{"formula": "anatase cell of 16 TiO2 units in which beryllium replaces 1 of the titanium atoms and fluorine replaces 2 of the oxygen atoms", "case": "space group P1, lowest-energy configuration sampled, fully relaxed at zero pressure, a ≤ b in the parent anatase frame, single domain, strain held fixed, 0 K", "xc": "DFT (LDA)", "remark": "the same calculation in r2SCAN+rVV10 missed its lab check; the cell is polar, so this may be a frozen ferroelectric's response", "isotropic average of the static dielectric tensor": 40.0, "εa(0)": 45.6, "static εr along b": 49.4, "static permittivity parallel to the c axis": 24.8}
{"formula": "otherwise H-covered Si(001)-2×1 with rebonded SB steps", "case": "reaction SiHCl3(g) → SiHCl2* + Cl* (dissociative adsorption) at the two atoms of the upper terrace's last dimer (bare Si and bare Si), 4.73 nm² cell", "xc": "transition-state theory on rev-vdW-DF2//r2SCAN+rVV10", "remark": "r2SCAN+rVV10 missed its lab check on barriers; a bare dimer is flat rather than buckled in some state", "log rate (base 10, s⁻¹ per free site) with the gas at 1 Torr as the initial state, at 400 °C": 1.4, "log rate (base 10, s⁻¹ per free site) with the gas at 1 Torr as the initial state, at 600 °C": 1.4, "log rate (base 10, s⁻¹ per free site) with the gas at 1 Torr as the initial state, at 800 °C": 1.5, "log rate (base 10, s⁻¹ per free site) with the gas at 1 Torr as the initial state, at 1000 °C": 1.5, "common logarithm of the rate constant in s⁻¹ for the adsorbed reactant to cross the barrier at 400 °C": 10.1, "common logarithm of the rate constant in s⁻¹ for the adsorbed reactant to cross the barrier at 600 °C": 10.4}